DFT results

According to r2SCAN+rVV10, Au4S (P-43m) (no spin) has a calculated density of 13.78 g/cm³ and a cohesive energy of 3.62 eV/atom.
At the r2SCAN+rVV10 level, Ge3Se4 (Fd-3m) shows a calculated density of 5.19 g/cm³.
At the the RPA on a reaction (on r2SCAN's orbitals, with some energies from r2SCAN) level, Ni2CrS4 (Imma) (remark: from its rivals) shows a RPA-calculated mean Li half-cell voltage on discharge to 0.05 V of 1.80 V.
At the r2SCAN meta-GGA level, Mn2Ti3N5 (Immm) shows a mean atomic volume of 9 A^3/atom.
At the r2SCAN+rVV10 level, YSe2F (P2_1/m) shows a calculated density of 4.87 g/cm³ and a cohesive energy of 4.93 eV/atom.
According to r2SCAN meta-GGA, YTiN (P-3) (remark: the magnetic order is undecided) has a net magnetic moment μ of 0.0 μB per atom.
According to r2SCAN+rVV10, BiInS2 (P21/m) has a ΔH_f of -0.6 eV/atom.
At the r2SCAN meta-GGA level, the Ba4CoO4S (01-13) surface (P3m1) (remark: may be polar) shows a surface formation energy of 0.5 J/m^2.
According to r2SCAN meta-GGA, NaCo9Si4 (I4/mcm) has a net magnetic moment μ of 0.6 μB per atom.
At the r2SCAN meta-GGA level, TaOs2 (I41/amd) shows a net magnetic moment μ of 0.0 μB per atom.
At the r2SCAN meta-GGA level, the Pt2ThO4 (2 1 1) surface (I4_1/a) (remark: may be polar) shows a surface formation energy of 1.3 J/m^2.
According to r2SCAN meta-GGA, SrLaNi8B2 (P6/mmm) has a B_0 of 149 GPa.
At the r2SCAN+rVV10 level, FeScGeSe5 (P-1) shows a ΔH_f of -0.8 eV/atom.
At the DFT (PBEsol) level, the VNiGe (2 1 0) surface (Pnma) (no spin) shows a WF of 4.8 eV.
At the r2SCAN meta-GGA level, SrMnO2 (P63mc) shows a shear modulus of 33 GPa and a tensile modulus of 88 GPa.
At the r2SCAN meta-GGA level, the (110) surface of VWB2 (I41md) shows a WF of 4.7 eV.
At the r2SCAN+rVV10 level, the K2AgHgAsSe (11-28) surface (P-3m1) shows a surface formation energy of 0.5 J/m^2.
At the r2SCAN+rVV10 level, LaInSe3 (P2_1/m) shows a mean atomic volume of 26 A^3/atom.
At the r2SCAN+rVV10 level, the ordered Mg0.125Hg0.875Te (1 0 0) surface (F-43m) shows an IP of 5.3 eV.
According to r2SCAN+U, CoMnO2(BO3) (P-1) has a ΔH_f of -1.8 eV/atom.
At the r2SCAN+rVV10 level, Cu5InSe4 (Pmc2_1) shows a calculated density of 6.40 g/cm³, an energy relative to competing phases of 38 meV atom⁻¹, a cohesive energy of 3.68 eV/atom and an electronic density of states at the Fermi level N(E_F) of 0.01 per eV per atom.
According to r2SCAN+rVV10, MnBi2 (P-3m1) has a calculated density of 9.84 g/cm³, an energy relative to competing phases of 166 meV atom⁻¹, a cohesive energy of 2.70 eV/atom and an electronic density of states at the Fermi level N(E_F) of 0.54 per eV per atom.
According to r2SCAN+rVV10, Mg2WSe4 (P2_1/c) has a ΔH_f of -1.0 eV/atom.
According to r2SCAN meta-GGA, YGaMoO6 (Pc) has a mean atomic volume of 12 A^3/atom.
According to r2SCAN meta-GGA, RbAu (P6_3/mmc) (remark: with spin-orbit coupling) has an energy relative to competing phases of 123 meV atom⁻¹.
According to HSE06 hybrid DFT, LiLaY2TiO7 (P2_1) has a computed band gap E_g of 4.9 eV.
At the r2SCAN+rVV10 level, Cu3Sn2O5 (P1) shows a ΔH_f of -1.3 eV/atom.
According to r2SCAN meta-GGA, GdCoAl2 (Cmcm) has a calculated density of 6.29 g/cm³, an energy relative to competing phases of 41 meV atom⁻¹, a cohesive energy of 4.45 eV/atom and an electronic density of states at the Fermi level N(E_F) of 0.57 per eV per atom.
According to r2SCAN+rVV10, Ba4ZrTi3(BO3)8 (R-3c) has a shear modulus of 36 GPa and a tensile modulus of 98 GPa.
At the r2SCAN meta-GGA level, LiCa2Mn2P3 (Cmcm) shows a calculated density of 3.11 g/cm³ and a cohesive energy of 3.79 eV/atom.
At the r2SCAN+U level, Mg15Mo4O21 (P63/mcm) shows a B_0 of 151 GPa.
According to r2SCAN meta-GGA, ZrTiVMn3 (R3m) has a shear modulus of 69 GPa and a tensile modulus of 158 GPa.